{"formula": "rutile (TiO2)", "case": "complex formed by a hydrogen interstitial defect and a magnesium substitutional on titanium, charge 0, spin 1/2, about C1 symmetry, nucleus: Ti with 6 O at 1.84 to 2.09 Å, 2.09 Å from the atom with the most spin", "xc": "HSE06", "remark": "this charge is never the stable one", "isotropic ⁴⁷Ti hyperfine coupling a [MHz]": 3.49, "axial ⁴⁷Ti hyperfine coupling b (A∥ = a + 2b) [MHz]": -0.17, "quadrupole coupling eQVzz/h of ⁴⁷Ti [MHz]": -20.4, "field-gradient asymmetry η": 0.12, "net spin on the atom (in its Voronoi cell) [electrons]": -0.018, "net s spin on the atom (in its PAW sphere) [electrons]": -0.001}